Calculated properties

When tetragonal BaAg2Ge2 in I4/mmm, #139 is calculated with r2SCAN-L, the N(E) within ~0.2 eV of E_F is 0.380 states/eV per atom.
We ran DFT-PBEsol on tetragonal ordered TiPtPdIn0.5Al0.5 in P-4m2, #115 and found that its N(E) within ~0.2 eV of E_F is 0.778 states/eV per atom, its arithmetic mean of the Voigt and Reuss shear moduli is 29.21 GPa, its Young's modulus (Voigt–Reuss–Hill average) is 83.13 GPa, its C11 is 252.5 GPa, its C12 is 109.6 GPa and its C13 is 171.2 GPa.